Simulation summary

WC run on Ge3Si3N8 in C2, neutral Cu interstitial, 28-atom cell, from the pure elements (remark: doubtful: it includes the strain energy of another functional's geometry) finished: formation energy = 6.4 eV
revPBE+D3(BJ) run on 2H-gold (remark: doubtful) finished: electronic density of states near the Fermi level (within about 0.2 eV) = 0.305 states/eV per atom
DFT-PBE run on (11-20)-oriented ordered Ta0.5Nb0.5C surface in No. 187, 7.4 Å film (remark: doubtful: it includes the strain energy of another functional's geometry) finished: surface energy per unit area = 2.3 J m-2
vdW-DF run on (11-20)-oriented sodium yttrium fluoride surface in No. 166, 3.8 Å film finished: surface energy per unit area = 0.5 J m-2
DFT (LDA) run on AlZnScO4 in No. 160 finished: unit cell dimension a = 3.189 Å, cell length c = 25.04 Å, mass density = 4.549 g/cm^3, average distance from each atom to its closest neighbor = 1.908 Å, min. internuclear distance = 1.841 Å
BLYP+D3 run on InAlN2 in Cm, (010) surface, 5.0 Å film (remark: doubtful: it includes the strain energy of another functional's geometry) finished: surface energy per unit area = 2.0 J m-2
DFT-PBEsol run on CuIrRbCs3C4 in No. 156 finished: average electron effective mass = 0.46 mₑ
rev-vdW-DF2 run on NbHfCN in No. 160 (remark: doubtful: it includes the strain energy of another functional's geometry) finished: ΔE_f = -1.3 eV atom⁻¹
SCAN run on 1T-platinum diselenide finished: electronic density of states near the Fermi level (within about 0.2 eV) = 0.163 states/eV per atom, mean Fermi speed = 4.518 10⁵ m/s
PET-OMAD-S+D3(BJ) (machine-learned potential) run on YScInN3 in P3m1, (11-20) surface, 6.7 Å film finished: surface energy per unit area = 2.6 J m-2
DFT-PBEsol run on nickeline (nickel arsenide) in No. 194, (11-20) surface, 5.5 Å film finished: vacuum work function = 4.9 eV
DFT-PBE run on (001)-oriented body-centered cubic molybdenum surface, 9.5 Å film finished: electronic density of states near the Fermi level (within about 0.2 eV) = 0.978 states/eV per atom
DFT-PBEsol run on CaSr3HF7 in No. 38, neutral F-site vacancy (site 2 of 5), 24-atom cell finished: calculated widest band gap in the vicinity of the Fermi level = 2.881 eV, calculated E_gap (HOMO-LUMO) = 0.890 eV
DFT-PBEsol run on TiSiCO6 in P2 finished: Γ-point frequency of the computational cell's topmost phonon branch = 1197 cm-1
DFT-PBEsol run on boron subphosphide in No. 166, neutral B-site vacancy (next to 5 B and 1 P), 28-atom cell, P-rich (remark: doubtful: it includes the strain energy of another functional's geometry) finished: formation energy = 4.6 eV
DFT-PBEsol run on In2NAs in P3m1, (11-20) surface, 3.9 Å film finished: electron affinity χ = 3.8 eV